DFT results

In3Ga2As3Sb2 in #22, Ge substitutional on Ga (GeGa), sublattice concentration 1/6 by r2SCAN → lattice constant a 6.138 Å, lattice parameter b 6.139 Å, lattice parameter c 30.64 Å, mean dopant-site bond length (CN = 4) 2.635 Å, ΔV_atom/V_atom 0.710 %